Computed values

GaN, nearest-neighbor Sn<sub>Ga</sub>–V<sub>Ga</sub> pair, charge 0, spin 1, about Cs symmetry, nucleus: Ga with 4 N at 1.88 to 1.97 Å, 3.86 Å from the atom with the most spin by HSE06 hybrid DFT (remark: the isotropic part lacks core polarization) => principal ⁶⁹Ga hyperfine value (smallest in size) -4.93 MHz, principal ⁶⁹Ga hyperfine value (middle in size) -5.40 MHz, principal ⁶⁹Ga hyperfine value (largest in size) -5.57 MHz
amorphous In-Zn-O with In:Zn = 2:1, O atom (bonded to 2 In and 2 Zn; 2.06 Å from the defect) at interstitial H (charge -1; as a hydroxyl; nearest metals In at 2.4 Å, In at 2.6 Å, Zn at 2.7 Å, Zn at 2.7 Å and In at 2.8 Å) by r2SCAN meta-GGA (remark: such values missed their lab check; a learned potential made the glass; it may ionize in a larger cell; metals trap two of the electrons, and in HSE06 such forms are almost never as stable as charge +1) => quadrupole coupling C_Q of ¹⁷O 2.55 MHz, field-gradient asymmetry η 0.04
bare MgO(100) surface, one impact of a neutral 5 eV H atom, incident along the normal, aimed at a point 0.1 Å from the highest Mg atom, on a line that passes 0.10 Å from Mg at the top and 0.09 Å from O 2.1 Å below the top, slab at 0 K, depths below the host's highest atom, negative above it by r2SCAN molecular dynamics (remark: one trajectory, not a mean) => kinetic energy of the slab (at 12.7 fs) 0.61 eV, kinetic energy of the slab (at 14.8 fs) 0.54 eV, kinetic energy of the slab (at 17 fs) 0.46 eV, kinetic energy of the slab (at 58.4 fs) 0.43 eV
an extra Ar atom in amorphous Ru50Ta50, mean over cells, without zero-point energy by r2SCAN meta-GGA (remark: not checked against measurements; a site's energy may be too low, if the glass itself settled; a most stable site has a host atom moved to another place, and a lower one may have been missed; the chain of hops may not join up in DFT; for H in metallic glasses such barriers are mostly above the measured ones; a learned potential made the glass) => activation energy of diffusion 2.74 eV
polar orthorhombic (Pca21) Hf0.5Zr0.5O2 with Sc on 6.25% of the cation sites and Cl on 3.12% of the anion sites, stress-free, one quasi-random Hf15Zr15Sc2O62Cl2 cell by r2SCAN meta-GGA (remark: not checked against measurements) => lattice constant a 5.294 Å, lattice constant b 5.077 Å, lattice constant c 5.105 Å
pristine TiN(100) surface, etch step *NH2 + *NH → *N + NH3(g) (NH3 forming from NH2 and a neighbouring NH; once the site has reacted with 3 HBr), 1.16 nm² cell by r2SCAN+rVV10 (remark: not checked against measurements; the initial surface may have a lower form; the reference surface relaxed to a lower form) => reaction energy (to the separated products) 0.15 eV
hydroxylated monoclinic HfO<sub>2</sub>(-111) with terminal and bridging OH densities of 2.3 and 2.3 nm⁻² respectively, band of the Hf-F stretch of F bonded to Hf and Mo (3 modes per cell) at the reacting site after the step O-H* + MoF6 → O-MoF5* + HF, 1.3 nm² cell by GGA-PBEsol (remark: such values missed their lab check in r2SCAN+rVV10; other bonds also changed, which the equation doesn't show; the product may have lower forms; less sure, as it couples to atoms that were held) => harmonic wavenumber (intensity-weighted mean) 458 cm-1
CH<sub>3</sub> adsorbed on Ru(10-15) precovered with 1.2 dmbd per nm², 1.69 nm² cell, dmbd: 2,3-dimethylbutadiene by rev-vdW-DF2 => net Bader charge on the adsorbate -0.30 e, work function change on adsorption -0.05 eV, highest harmonic wavenumber of the adsorbate 3001 cm-1